Calculated properties

At the rev-vdW-DF2 level, the band of the antisymmetric C-H stretch of CH3 bonded to N (4 modes per cell) at the reacting site after the step SiMe3(NMe2) → SiMe3* + NMe2* on bare AlN(10-10) (in-plane cell area of 0.9 nm²) (remark: the product may have lower forms) shows an average interatomic distance in the bonds that stretch of 1.111 Å. According to transition-state theory with Eckart tunneling on PBE0-D3(BJ)//ωB97X-D3(BJ), the gas-phase abstraction BCl3 + SiCl3 → BCl2 + SiCl4 has a base-10 logarithm of the limiting high-pressure rate constant k_∞ in cm³ molecule⁻¹ s⁻¹ at 100 °C of -22.3, a base-10 logarithm of the limiting high-pressure rate constant k_∞ in cm³ molecule⁻¹ s⁻¹ at 200 °C of -20.7, a base-10 logarithm of the limiting high-pressure rate constant k_∞ in cm³ molecule⁻¹ s⁻¹ at 300 °C of -19.6 and a base-10 logarithm of the limiting high-pressure rate constant k_∞ in cm³ molecule⁻¹ s⁻¹ at 400 °C of -18.8. According to rev-vdW-DF2, the band of the bend of OH bonded to Si (the lower in wavenumber of 2 such; one mode per cell) at the reacting site before the step O-H* + Si(nPr)(OMe)3 → O-Si(nPr)(OMe)2* + MeOH on (101)-oriented alpha-cristobalite SiO2 with 4.9 Q3 Si-OH surface sites per nm² (in-plane cell area of 1.6 nm²) (remark: such values missed their lab check in r2SCAN+rVV10) has a vibrational frequency in the harmonic approximation of 911 cm-1. At the harmonic transition-state theory on RPBE//rev-vdW-DF2 level, the reaction P2* → 2 P* on Si-terminated MnP-type RhSi(011) (axes b < a < c) shows a log₁₀ of the forward rate constant k_f (s⁻¹) at 200 °C of 10.1, a log₁₀ of the forward rate constant k_f (s⁻¹) at 300 °C of 10.6, a log₁₀ of the forward rate constant k_f (s⁻¹) at 400 °C of 11.0 and a base-10 logarithm of the per-site reverse rate constant in s⁻¹ at 300 °C and unit coverages of 7.9.